Calculated properties

formula & case & method & remark & result \\
\hline
gaseous B(AsH3)⁻ & triplet, in loosely held pieces, anion of: (arsine)boron & B2GP-PLYP-D3(BJ)//ωB97X-D3(BJ) & the singlet is spin-contaminated, so the true gap is probably about twice this & S–T gap E$_{singlet}$ − E$_{triplet}$ (without ZPVE) 0.32 eV \\
gaseous WCl2(NH2)⁻ & triplet, anion of: amidodichlorotungsten & ωB97M-V//ωB97X-D3(BJ) & the singlet is spin-contaminated, so the true gap is probably about twice this; a ground state's spin is unsure & S–T gap E$_{singlet}$ − E$_{triplet}$ (without ZPVE) 0.34 eV \\
gaseous SeCl⁺ & triplet, cation of: selenium monochloride & ωB97M-V//ωB97X-D3(BJ) & the singlet is spin-contaminated, so the true gap is probably about twice this & S–T gap E$_{singlet}$ − E$_{triplet}$ (without ZPVE) 0.32 eV \\
gaseous MoO(Me-amd)⁻ & triplet, anion of: (N,N'-dimethylacetamidinato)oxomolybdenum & B2GP-PLYP-D3(BJ)//ωB97X-D3(BJ) & the singlet is spin-contaminated, so the true gap is probably about twice this; a ground state's spin is unsure; spin-contaminated & S–T gap E$_{singlet}$ − E$_{triplet}$ (without ZPVE) -0.22 eV \\
gaseous Nb(NEt2)2⁺ & triplet, rearranged, cation of: bis(diethylamido)niobium & ωB97M-V//ωB97X-D3(BJ) & the singlet is spin-contaminated, so the true gap is probably about twice this & S–T gap E$_{singlet}$ − E$_{triplet}$ (without ZPVE) 0.09 eV \\
gaseous NiI(NH2) & name: amidoiodonickel & PBE0-D3(BJ)//ωB97X-D3(BJ) & the singlet is spin-contaminated, so the true gap is probably about twice this & S–T gap E$_{singlet}$ − E$_{triplet}$ (without ZPVE) 0.48 eV \\
gaseous Mo(MeCp)(NO) & name: (methylcyclopentadienyl)(nitrosyl)molybdenum & r²SCAN-D4//ωB97X-D3(BJ) & a ground state's spin is unsure & S–T gap E$_{singlet}$ − E$_{triplet}$ (without ZPVE) 0.08 eV; relative electronic energy of the quintet state (triplet = 0) 0.45 eV \\
gaseous WF2Cl⁺ & triplet, cation of: chlorodifluorotungsten & PBE0-D3(BJ)//ωB97X-D3(BJ) & the singlet is spin-contaminated, so the true gap may differ much; a ground state's spin is unsure & S–T gap E$_{singlet}$ − E$_{triplet}$ (without ZPVE) 0.15 eV \\
gaseous NHBr⁺ & triplet, cation of: bromohydridonitrogen & ωB97M-V//ωB97X-D3(BJ) & the singlet is spin-contaminated, so the true gap may differ much; a ground state's spin is unsure & S–T gap E$_{singlet}$ − E$_{triplet}$ (without ZPVE) 0.04 eV \\
gaseous WCp2 & name: bis(cyclopentadienyl)tungsten & PBE0-D3(BJ)//ωB97X-D3(BJ) & the singlet is spin-contaminated, so the true gap is probably about twice this & S–T gap E$_{singlet}$ − E$_{triplet}$ (without ZPVE) 0.17 eV \\
gaseous WFCl4⁻ & triplet, anion of: tetrachlorofluorotungsten & PBE0-D3(BJ)//ωB97X-D3(BJ) & the singlet is spin-contaminated, so the true gap is probably about twice this & S–T gap E$_{singlet}$ − E$_{triplet}$ (without ZPVE) 0.31 eV \\
gaseous RhF2(NH2) & name: amidodifluororhodium & ωB97M-V//ωB97X-D3(BJ) & a ground state's spin is unsure & S–T gap E$_{singlet}$ − E$_{triplet}$ (without ZPVE) 0.14 eV \\
gaseous MoF2Cl3⁻ & triplet, anion of: trichlorodifluoromolybdenum & PBE0-D3(BJ)//ωB97X-D3(BJ) & the singlet is spin-contaminated, so the true gap is probably about twice this & S–T gap E$_{singlet}$ − E$_{triplet}$ (without ZPVE) 0.33 eV \\
gaseous RuF6 & name: ruthenium hexafluoride & B2GP-PLYP-D3(BJ)//ωB97X-D3(BJ) & the singlet is spin-contaminated, so the true gap is probably about twice this & S–T gap E$_{singlet}$ − E$_{triplet}$ (without ZPVE) 0.31 eV \\
gaseous SiH⁻ & triplet, anion of: silylidyne radical & PBE0-D3(BJ)//ωB97X-D3(BJ) & the singlet is spin-contaminated, so the true gap is probably about twice this & S–T gap E$_{singlet}$ − E$_{triplet}$ (without ZPVE) 0.22 eV \\
gaseous FeCp(CO)2⁺ & triplet, cation of: dicarbonyl(cyclopentadienyl)iron & B2GP-PLYP-D3(BJ)//ωB97X-D3(BJ) & the singlet is spin-contaminated, so the true gap may differ much & S–T gap E$_{singlet}$ − E$_{triplet}$ (without ZPVE) 0.40 eV \\